First-principles data

Task: estimate the r²SCAN+U result for RhNiK₂F₆ (space group I4/mmm).
Answer: net spin moment 0.10 μB/atom

Q: What does DFT (r2SCAN) give for NiHoGe₃ (space group Cmmm)?
A: The absorption cross section per unit volume of a small sphere in water from 400 to 700 nm is 14 μm²/μm³ and the absorption cross section per unit volume of a small sphere in water from 700 to 1350 nm is 4.3 μm²/μm³.

Task: estimate the DFT (r2SCAN) result for Sn₄Ag₃Sr₂Ge (space group P4̄m2).
Answer: bare Drude plasma energy 3.57 eV, minimum principal-axis bare plasma energy ħω_p,min 1.61 eV, energy of the lowest plasmon mode 11.95 eV, Q_LSP (−ε′/ε″) at 633 nm 0.01, percentage of solar radiation absorbed by an opaque slab 40 % and visible light transmittance of a 10 nm film 27 %

Q: What does DFT (r2SCAN) give for La3Ir4Ga7 (space group C2/m)?
A: The interband imaginary permittivity ε″ at 3 eV is 13 and the interband imaginary permittivity ε″ at 5 eV is 8.9.